Compound	Space group	System	Theory	Remark	Result
Ga2O3 in the amorphous state	-	O atom (bonded to 3 Ga; 3.33 Å from the defect) at an O vacancy holding one H (charge -1; as H on metal; the missing O was bonded to 3 Ga; nearest metals Ga at 2.0 Å, Ga at 2.0 Å, Ga at 2.6 Å, Ga at 2.7 Å and Ga at 3.0 Å)	r²SCAN	not checked against measurements; a learned potential made the glass; metals trap two of the electrons; without the cell's charged background, about 0.2 eV higher per unit of positive charge; with the core hole its sign may differ	O 1s BE shift (initial state only) vs. mean O BE of the defect-free film -0.38 eV; ΔEB(O 1s, initial state) with respect to the same site in the defect-free cell -0.01 eV
the reaction SiH4* → SiH3* + H* on Si-terminated tetragonal MoSi2(112) precovered with 3.6 (Cp) per nm²	-	1.65 nm² cell	RPBE//rev-vdW-DF2	the layer rearranges into a higher form than its reference, and a lower one may exist; the barrier may be too high, as the path starts above the reactants' lowest state; the search may have missed a lower arrangement of the layer	reverse activation barrier from the separately adsorbed products 1.21 eV
cubic gold	Fm-3m, No. 225	Sn_Au at the 60° 1/2⟨110⟩ dislocation, b = 1/2⟨110⟩, ξ ∥ ⟨110⟩, (111) glide plane, defect repeated periodically every 8.7 Å along the line	RPBE on PBEsol geometries	the same calculation in r2SCAN missed its lab check in other metals	Eb to the dislocation, positive if attractive 0.17 eV
Rh_Ru in Ru(10-10) (site depth 3.0 Å)	-	-	rev-vdW-DF2	-	h_Rh above the clean-surface top atomic plane -3.01 angstrom; displacement Δr of Rh from its nominal lattice site 0.01 angstrom; shortest Rh–Ru distance 2.66 angstrom; QTAIM charge of Rh -0.18 e; maximum displacement of the host atoms 0.01 angstrom
A-lanthanum oxide	-	Zr_La–Hf_La complex, lowest-energy configuration for each charge state	DD-r2SCAN	not checked against measurements	lowest diagonal component of the elastic dipole tensor in its principal axes, for charge state +2 and a Fermi level at the valence band edge (positive if it swells the crystal) -20.1 eV; intermediate principal value of the force dipole tensor (elastic dipole, positive for dilation of the crystal) in the +2 charge state, EF at the valence band top -13.2 eV; elastic dipole tensor, max. principal value (q = +2, EF at VBM, > 0 for expansion) -2.1 eV
gaseous GeHMeCl	-	name: chlorohydrido(methyl)germanium	binary-encounter-Bethe (BEB) theory on G0W0 levels//ωB97X-D3(BJ)	this method missed its lab check	total electron-impact ionization cross section at the peak 10.9 Å²
amorphous gallium zinc oxide with an atomic Ga:Zn ratio of 1:1	-	Ga atom (neighbours O at 1.82, 1.82, 1.86 and 1.91 Å; nearest metal Zn at 3.08 Å; 4.43 Å from the defect) at an O vacancy (charge +1; the missing O was bonded to 2 Ga and 1 Zn; nearest metals Ga at 1.6 Å, Ga at 2.0 Å, Zn at 2.4 Å, Zn at 3.1 Å and Zn at 3.2 Å)	LAK on r2SCAN geometries	a learned potential made the glass; this form is never the stable one in HSE06	Ns↑ − Ns↓ in the atom's PAW sphere 0.002 electrons; p component of the local spin magnetization in the PAW sphere 0.003 electrons; local d spin magnetization in the PAW sphere 0.001 electrons
α-germanium selenide	Pnma, No. 62	Sn_Se center	r2SCAN+rVV10	-	QTAIM charge of the Sn atom with the defect in the +4 charge state 0.76 e; QTAIM charge of the Sn atom with the defect in the +2 charge state 0.66 e
aqueous cleavage of the Si-O bond of SiF-O at a corner of the cube Si8O12, whose other corners bear H (a cluster model of SiO2) by HF2⁻	-	3 added explicit waters, c(etchant) = 1 mol/L, associative path instead of the lowest path located	r2SCAN-D4/SMD//B3LYP-D4	this method missed its lab check	Gibbs free energy barrier at 25 °C (largest rise from the reactants or any preceding minimum) 48.5 kJ mol⁻¹
•GeO_3 dangling-bond defect in the near-interface region of a nitrided GeO2/Ge(001) stack	-	5.1 Å into the amorphous GeO2 from interface 1, total charge 0, reaction: Ge• + HF → Ge-F + H	r2SCAN + transition-state theory with a kT/h prefactor	one path at one site in one model; the released atom ends up bonded, not free; not checked against measurements	log10 of the ZPE-corrected forward rate constant in s⁻¹ at 125 °C -5.2; log10 of the ZPE-corrected forward rate constant in s⁻¹ at 400 °C 2.4; log10 k_−1 (k_−1 in s⁻¹, reverse step, ZPE-corrected) at 125 °C -7.5; log10 k_−1 (k_−1 in s⁻¹, reverse step, ZPE-corrected) at 400 °C 1.0
Ga vacancy with added 3 H near the interface of pseudomorphic Al0.25Ga0.75N on GaN(0001)	-	4.2 Å into the Al0.25Ga0.75N from interface 1, the Ga face, (0001), of GaN against Al0.25Ga0.75N	HISS	one site in one model; a broken-symmetry spin state; not checked against measurements	E_bind(3 H) referenced to free atoms, positive for binding, q = +1 for both initial and final states 14.04 eV
free-standing (211) slab of antipolar orthorhombic (Pbca) Hf0.5Zr0.5O2 with 5 cation layers	-	top and bottom each with 4 NH instead of O per 90 Å² cell, alternating atomic layers of Hf and Zr, (hkl) in the 10.0 × 5.2 × 5.1 Å setting	r2SCAN+rVV10	the same calculation in HSE06 missed its lab check; sensitive to the arrangement of H; the k-mesh can miss a band edge	IP (bulk VBM, higher-vacuum-level side) 6.59 eV; ionisation energy I from bulk Ev at the face with lower E_vac 6.55 eV
monoclinic CuAl	C2/m, No. 12	Al-rich by 0.2 at.%, β = 125°	r2SCAN + transition-state theory with r2SCAN vibrations	this method missed its lab check on diffusion in compounds; leaves out a mechanism that could be faster; a lower path may exist	a-axis formula-unit diffusion activation volume for net mass transport, not tracer diffusion 0.00 atomic volumes
reaction NbBr5* → NbBr4* + Br* on Si-terminated NbSi2(10-12) precovered with 6.5 CH3 per nm²	-	periodic surface cell of 1.53 square nanometres	rev-vdW-DF2	this method missed its lab check on clean surfaces' barriers; the surface itself rearranges; includes a transfer of charge that depends on the cell, and is probably overstated; it may split as it lands; the barrier may be far too high, as the path may not begin at the reactant's lowest pose; the layer rearranges into a higher form than its reference, and a lower one may exist; may include a further rebuilding of the surface; only an estimate, as no saddle converged	forward barrier Ea,fwd, referenced to the adsorbed reactant 0.86 eV
[Cu(C9H6NO)(H2O)] (solvent: water)	-	distorted T-shaped, singlet, ligand bound by 1 phenolic O and 1 ring N; ligand, in any protonation state: 8-hydroxyquinolinate	B3LYP-D4/C-PCM with no outer waters	-	O–H bond length for the most positively charged H 0.971 angstrom; zero-point vibrational energy 403.6 kJ mol⁻¹; coordination number of copper 3
aluminum nitride	-	H_i–Hf_Al complex, charge +1, spin 1/2, about Cs symmetry, nucleus: Al with 4 N at 1.88 to 1.90 Å, 3.91 Å from the atom with the most spin, mean of 2 alike	r2SCAN on HSE06 geometries	this charge is never the stable one; the sign means little, as η is near 1	quadrupole coupling constant CQ(²⁷Al) 1.97 MHz
Si-H bond scission in Si(OSiH3)2(SiH3)-H by OH⁻ with N(CH3)4⁺ in aqueous solution (model of silicon's native oxide)	-	3 extra explicit H2O, [preassociated etchant] = 1 M, associative alternative to the lowest-energy path found	ωB97M-V/C-PCM//B3LYP-D4	this method missed its lab check	Gibbs free energy barrier at 25 °C (largest rise from the reactants or any preceding minimum) 28.0 kJ mol⁻¹
gaseous Sn(NH2)3	-	name: triamidotin	binary-encounter-Bethe (BEB) theory on Hartree-Fock orbitals with an ωB97M-V threshold	this method missed its lab check	total electron-impact ionization cross section at the peak 11.6 Å²
amorphous indium zinc oxide with an atomic In:Zn ratio of 1:2	-	O atom (bonded to 4 Zn; 3.71 Å from the defect) at interstitial H (charge -1; as a hydroxyl; nearest metals Zn at 2.2 Å, Zn at 2.2 Å, Zn at 2.6 Å, In at 2.7 Å and In at 2.9 Å)	r²SCAN	not checked against measurements; a learned potential made the glass; it may ionize in a larger cell; metals trap two of the electrons, and in HSE06 such forms are almost never as stable as charge +1; without the cell's charged background, about 0.2 eV higher per unit of positive charge; with the core hole its sign may differ	O 1s BE shift (initial state only) vs. mean O BE of the defect-free film 0.07 eV; ΔEB(O 1s, initial state) with respect to the same site in the defect-free cell 0.10 eV
a-In–Ga–Zn–O with cation ratio In:Ga:Zn = 1:1:2	-	O atom (bonded to 2 In and 2 Zn; 3.87 Å from the defect) at interstitial H (charge +1; as a hydroxyl; nearest metals Zn at 2.4 Å, Zn at 2.6 Å, Zn at 2.8 Å, Ga at 2.9 Å and In at 3.0 Å)	LAK on r2SCAN geometries	such values missed their lab check; a learned potential made the glass; includes a lasting rearrangement of the glass	¹⁷O quadrupolar coupling constant C_Q -1.75 MHz
SiHF3(ads) → SiF3(ads) + H(ads) on the Pt(111) surface	-	-	r2SCAN+rVV10//rev-vdW-DF2	not checked against measurements	ΔrE for separately adsorbed species -1.79 eV
initially bare rutile TiO2(110), after replacing 7.8 O per nm² by S	-	reaction O(surface) + 1/2 S2(g) → S(surface) + 1/2 O2(g), 1.15 nm² cell	HSE06//r2SCAN+rVV10	not checked against measurements; sensitive to the slab's thickness	mean reaction energy between zero coverage and this coverage 2.38 eV
wurtzite ZnO	P63mc	Pt on Zn's site, charge -1, 1 unpaired electron, Pt relaxed off the site, no free-carrier scattering, 1e20 defects/cm³	r2SCAN + T-matrix and Boltzmann transport	this method missed its lab check on dopants that give free carriers; the defect's scattering is probably a little low; leaves out scattering by the defect's spin or reorientation	in-plane (⊥ c) lattice thermal conductivity at room temperature 18.2 W m⁻¹ K⁻¹; c-axis lattice thermal conductivity κL at room temperature 23.4 W m⁻¹ K⁻¹
cubic aluminum arsenide	F-43m, No. 216	Mg substituting for Al at the Al core of a 90° Shockley partial, Burgers vector 1/6⟨112⟩, line along ⟨110⟩, glide plane (111), core structure: glide set, with the double-period reconstruction, one defect per 16.1 Å of line	HSE06 on r2SCAN geometries	the same calculation in r2SCAN missed its lab check in Si; includes the potential of a charged line, which depends on the cell	Eb to the dislocation (Eb > 0 attractive), EF at midgap, q_core = +1, q_bulk = -1 0.82 eV; segregation energy to the dislocation for charge state -1, sign chosen so that positive means attraction 0.14 eV
In-Gd co-doped h-BN-like AlN (16.7% In, 16.7% Gd of cation sites), constrained to be planar	-	unstressed, disorder represented by a single Al32In8Gd8N48 quasirandom cell	r2SCAN+rVV10	-	V/N_cation 23.84 Å3; axial ratio 1.310
wurtzite GaN	P63mc	Fe on Ga's site next to Li on Ga's site, charge -2, spin 5/2, about Cs symmetry, nucleus: Li with 4 N at 2.03 to 2.08 Å, part of the defect, 3.13 Å from the atom with the most spin	DD-PBE0 on HSE06 geometries	-	⁷Li Fermi contact coupling A_iso 0.85 MHz; dipolar HFCC A_dip of ⁷Li (A∥ = A_iso + 2A_dip) 0.94 MHz; ⁷Li quadrupolar coupling constant CQ -0.05 MHz; atomic spin population (Voronoi partitioning) 0.010 electrons
aqueous Y(OH)2(H2O)-OY(OH)2(H2O) + H3PO4 reaction (Y–O cleavage, Y2O3 cluster model)	-	3 extra explicit H2O, [etchant] = 1 M, incoming ligand coordinates to the metal first	PBE0-D3(BJ)/SMD//B3LYP-D4	this method missed its lab check; the change with temperature is unreliable; the metal has fewer neighbors than in many solids, so may react far more easily than its film; the metal may hold too few waters; ωB97M-V's barriers on metals are below measured ones; forms with a further bridge, which can be much lower, were left out	log₁₀(k_TST/s⁻¹) per bond (80 °C, [etchant] = 1 M) 4.9; log₁₀(k_TST/s⁻¹) per bond (160 °C, [etchant] = 1 M) 6.3
reaction Cu(hfac)2(g) + Si2H6(g) → Cu(s) + 2 SiH3OC(CF3)(CHC(CF3)(O))(g)	-	hfac: hexafluoroacetylacetonate	r2SCAN+rVV10//rev-vdW-DF2	this method missed its lab check, putting depositions too far uphill	ΔE_elec of reaction -1.43 eV; free energy of reaction, ΔGr, at 200 °C and a partial pressure of 1 bar for each gas -1.55 eV; free energy of reaction, ΔGr, at 300 °C and a partial pressure of 1 bar for each gas -1.58 eV; free energy of reaction, ΔGr, at 400 °C and a partial pressure of 1 bar for each gas -1.62 eV
vacancy-compensated La-doped Pca2₁ ZrO2, La on 6.25% of cation sites and vacancies on 1.56% of O sites	-	film orientation (111), +1% biaxial strain, Zr30La2O63 simulation cell, one quasi-random structure	r2SCAN+rVV10	-	mean net Bader charge of Zr 2.69 e
Ge(111), with one F on each top Ge atom	-	etch step (*Ge)2GeF2 + H2O(g) → (*Ge)GeF2(OH) + *GeH (H2O breaking the Ge-Ge back bond; once the site has reacted with 1 F2), 1.25 nm² cell	transition-state theory on rev-vdW-DF2//r2SCAN+rVV10	r2SCAN+rVV10 missed its lab check on barriers; an adsorbed atom starts beneath the surface	log10 reaction rate (s⁻¹ per free site, from gas, 1 Torr, 25 °C) -7.1; log10 reaction rate (s⁻¹ per free site, from gas, 1 Torr, 250 °C) -3.1; log10 reaction rate (s⁻¹ per free site, from gas, 1 Torr, 600 °C) -0.8; decadic logarithm of the barrier-crossing rate constant in s⁻¹ from the adsorbed state at 25 °C -5.2; decadic logarithm of the barrier-crossing rate constant in s⁻¹ from the adsorbed state at 250 °C 2.4; decadic logarithm of the barrier-crossing rate constant in s⁻¹ from the adsorbed state at 600 °C 6.5
hydrogen-terminated diamond (111) surface with one H on each surface C	-	band of the antisymmetric C-H stretch of CH3 bonded to N (the lower in wavenumber of 2 such; 6 modes per cell) at the reacting site after the step C-H* + Hf(NMe2)4 → C-Hf(NMe2)3* + HNMe2, slab model with a cell area of 0.9 nm²	rev-vdW-DF2	the product may have lower forms	average length of the stretching bonds 1.111 angstrom
zircon-type ZrSiO4	-	H_i–Al_Si complex, charge +1, spin 1/2, about C1 symmetry, nucleus: O with 1 Si at 1.63 Å and 2 Zr at 2.13 to 2.34 Å, 2.68 Å from the atom with the most spin	PBEsol on HSE06 geometries	-	isotropic hyperfine interaction with the oxygen-17 nucleus -5.38 MHz; axial component of the ¹⁷O hyperfine tensor, (A∥ − A_iso)/2 -12.1 MHz; CQ(¹⁷O) 2.42 MHz; atomic spin population (Voronoi partitioning) 0.076 electrons